DFT results

| Crystal | Space group | System | Functional | Remark | Result |
|---|---|---|---|---|---|
| Na2Mg2CS | P4mm | +1.5% biaxial strain in the (001) plane | PW91 | - | directional harmonic mean hole mass ⟨1/mh*⟩⁻¹ 0.872 m₀ |
| ordered W0.5Mo0.5Se3 | #99 | - | GGA-PBEsol | - | mean atomic volume 32.9 Å³/atom |
| HfNbCl6 | #225 | - | SCAN | doubtful: it includes the strain energy of another functional's geometry | E_form -1.48 eV/atom |
| HfMn6Sn4Ge2 | #191 | - | SCAN | doubtful: it includes the strain energy of another functional's geometry | E_form -0.19 eV/atom |
| ordered Sn0.2Ge0.1Si0.7 | #44 | - | r²SCAN | - | lattice constant a 4.010 Å; b 4.013 Å; unit-cell edge length c 28.54 Å; ρ_calc 3.663 g/cm³; mean nearest-neighbour distance 2.428 Å; shortest center-to-vertex distance in the Si coordination polyhedron 2.389 Å |
| ordered Sc0.5Al0.5N | #123 | +0.8% biaxial strain in the (110) plane | GGA-PBEsol | without LO-TO splitting | top zone-centre optical mode 613 cm⁻¹ |
| IrCu2Al3 | Cmmm | - | DFT-LDA | - | mean atomic volume 12.7 Å³/atom |
| CrVO3 | #155 | +1% biaxial strain in the (0001) plane | MACE-MPA-0 (machine-learned potential) | - | mean atomic volume 10.6 Å³/atom |
| InGa2PAs2 | P3m1 | -3.6% uniaxial strain along [1-100], other dimensions held | GGA-PBE | - | mean nearest-neighbour distance 2.442 Å; shortest center-to-vertex distance in the P coordination polyhedron 2.377 Å; maximum first-shell bond length around phosphorus 2.452 Å |
| Sn2SbBr | P-6m2 | on the lattice of Sn2SbCl | GGA-PBEsol | - | density of states within about 0.2 eV of the Fermi energy 0.117 states/eV per atom; Poisson's ratio (Voigt–Reuss–Hill average) 0.377; aggregate compressional wave velocity VP 3.284 km/s; polycrystalline shear wave velocity 1.458 km/s; elastic Debye temperature θD 158.7 K |
| CsBrF6 | #148 | -0.75% uniaxial strain along [0001] | GGA-PBEsol | - | low-frequency dielectric constant 6.7 |
| Ba2YBiO6 | P4/mmm | P4/mmm order with 67% unlike pairs | SevenNet-0 (machine-learned potential) | - | relative energy vs. Fm-3m ordering 32.89 meV per atom |